barium indium phosphide BaInP, film, in (100) orientation,, about 8 Å thick (on the ordered crystal's own axes), with Sr for the outermost Ba | HSEsol (remark: doubtful) | work function 3.73 eV
cubic Zr-Pt-Pd-In compound ZrPtPdIn (F-43m), (110)-oriented surface, 6.9 Å film | DFT-PBEsol | surface energy γ 1.46 J m-2
monoclinic barium titanium sulfide BaTiS4 (C2/c), (001)-oriented surface, 11.1 Å film | HISS | ionization potential (IP) 6.14 eV
orthorhombic platinum aluminum oxide PtAlO4 (Pmmm) | DFT-PBEsol | D(E) averaged from about 0.4 eV below to about 0.4 eV above EF 0.507 states/eV per atom
orthorhombic ZrTi2SiO8 (Cmmm), (010)-oriented surface, 9.7 Å film | DFT-HSE06 | mean NN distance 1.826 Å | slab thickness between the outermost nuclei 8.886 Å | closest atom–atom distance 1.692 Å
trigonal TaMoCN (P-3m1) | DFT-PBEsol | D(E) averaged from about 0.4 eV below to about 0.4 eV above EF 0.285 states/eV per atom
triclinic hafnium tantalum carbide Hf2Ta2C3 (P-1), Hf(i)^0 defect, 35-atom cell | rev-vdW-DF2 | D(E) averaged from about 0.4 eV below to about 0.4 eV above EF 0.318 states/eV per atom
Y3IrPdAgIn3 (P3), Mg substituting for In, 1 in 9 | DFT-PBEsol | substitution energy 0.48 eV
YSc2Pd4Zn (R-3m) | DFT-r2SCAN | a 4.593 Å | lattice parameter c 23.63 Å
monoclinic Al7N4P3 (Cm), O(P) defect (site 3 of 3), 1 in 6 | DFT (LDA) | theoretical E_gap (HOMO-LUMO) 0.000 eV
Ti6RuCu5 (Cmm2) | DFT (LDA) | D(E) averaged from about 0.4 eV below to about 0.4 eV above EF 0.801 states/eV per atom
monoclinic lanthanum nickel copper germanide La2NiCuGe4 (C2) | DFT-HSE06 | D(E) averaged from about 0.4 eV below to about 0.4 eV above EF 0.260 states/eV per atom